formula; system; functional; remark; segregation energy from a substitutional site in bulk MoSi2 (negative if bound) (most stable site) [eV]
Si substituting for Mo at the (211) twin boundary in C11b MoSi2; one antisite atom per 0.85 nm²; r²SCAN; "not checked against measurements; the antisite atom relaxes over 1 Å off that site"; -2.65